Computed values

compound  case  method  remark  result
HF/H3PO4-induced Si–O scission in Si(OH)2F-OSi(OH)3 (a cluster mimicking SiO2) in aqueous medium  3 further explicit waters, etchant at 1 mol/L, its parts already together, associative path  ωB97M-V/C-PCM//B3LYP-D4  this method missed its lab check; in ωB97M-V/SMD it lies below a neighboring minimum, so is no barrier from that side  Gibbs free energy change from the isolated reactants to transition state 3 (silicon–oxygen bond scission) at 25 °C 37.8 kJ mol⁻¹
aqueous Si-O scission with F⁻ as the etching species (SiF3-OSi(OH)F2 cluster for SiO2)  3 further explicit waters, etchant at 1 mol/L, associative path  LC-ωPBE-D3(BJ)/SMD//B3LYP-D4  this method missed its lab check; in ωB97M-V/SMD it lies below a neighboring minimum, so is no barrier from that side  relative Gibbs energy of the third transition state (hydrogen transfer, 25 °C, separated reactants = 0) -15.0 kJ mol⁻¹